{"formula": "InP", "sg": "F-43m", "case": "Ni on In's site at the perfect screw dislocation, Burgers vector 1/2⟨110⟩, line along ⟨110⟩, core structure: glide set, reconstructed with a double period, one defect per 16.7 Å of line", "xc": "HSE06 on r2SCAN geometries", "remark": "not checked against measurements", "most stable charge state (at the core, Fermi level at mid-gap) [e]": 0.00, "most stable charge state (in the bulk, Fermi level at mid-gap) [e]": -1, "transition level above the bulk valence band (+1/0, at the core) [eV]": 0.63, "transition level above the bulk valence band (0/-1, in the bulk) [eV]": 0.23}
{"formula": "excess Sr atom in non-crystalline La₂O₃", "case": "EF at midgap", "xc": "HSE06 on r2SCAN geometries", "remark": "not checked against measurements; a learned potential made the glass; this method may prefer other sites", "most stable charge state [e]": 2}
{"formula": "interstitial Sc impurity in hydrogenated silicon nitride dielectric (amorphous SiN:H, [H] = 20 at.%)", "case": "EF at midgap", "xc": "HSE06 on r2SCAN geometries", "remark": "not checked against measurements; the glass is a bond-switching model; the guest binds to a flaw of the glass in some cells", "most stable charge state [e]": 1}
{"formula": "an extra Zn atom in hydrogenated amorphous silicon, with 10% H", "case": "Fermi level at mid-gap", "xc": "r2SCAN meta-GGA", "remark": "not checked against measurements; a learned potential made the glass; no lower charge was tried", "most stable charge state [e]": 0.00}
{"formula": "excess Sn atom in non-crystalline LaAlO₃", "case": "EF at midgap", "xc": "HSE06 on r2SCAN geometries", "remark": "not checked against measurements; a learned potential made the glass", "most stable charge state [e]": 2}
{"formula": "excess Ni atom in non-crystalline Y₂O₃", "case": "EF at midgap", "xc": "PBEsol on r2SCAN geometries", "remark": "not checked against measurements; a learned potential made the glass", "most stable charge state [e]": 1}
{"formula": "an extra Sc atom in organosilicate glass (SiCOH) with two methyl groups to three Si", "case": "Fermi level at mid-gap", "xc": "r2SCAN+rVV10 on r2SCAN geometries", "remark": "not checked against measurements; the glass is a bond-switching model; a higher charge may be more stable", "most stable charge state [e]": 1}
{"formula": "excess Mo atom in non-crystalline As₂Se₃", "case": "EF at midgap", "xc": "HSE06 on r2SCAN geometries", "remark": "the same calculation in r2SCAN missed its lab check; a learned potential made the glass; no lower charge was tried; the guest binds to a flaw of the glass in some cells", "most stable charge state [e]": 1}
{"formula": "excess Ir atom in non-crystalline ZrO₂", "case": "EF at midgap", "xc": "r2SCAN+rVV10 on r2SCAN geometries", "remark": "not checked against measurements; a learned potential made the glass", "most stable charge state [e]": 1}
{"formula": "excess La atom in non-crystalline ZrSiO₄", "case": "EF at midgap", "xc": "r2SCAN meta-GGA", "remark": "not checked against measurements; a learned potential made the glass", "most stable charge state [e]": 3}
{"formula": "BAs", "sg": "F-43m", "case": "Ge on B's site at the As core of the 90° Shockley partial, Burgers vector 1/6⟨112⟩, line along ⟨110⟩, glide plane (111), core structure: glide set, with the double-period reconstruction, one defect per 13.5 Å of line", "xc": "HSE06 on r2SCAN geometries", "remark": "not checked against measurements", "most stable charge state (at the core, Fermi level 46% of the way up the gap) [e]": -1, "most stable charge state (in the bulk, Fermi level 46% of the way up the gap) [e]": 1}
{"formula": "excess Co atom in non-crystalline As₂Se₃", "case": "EF at midgap", "xc": "r2SCAN meta-GGA", "remark": "this method missed its lab check; a learned potential made the glass; the guest binds to a flaw of the glass in some cells", "most stable charge state [e]": 0.00}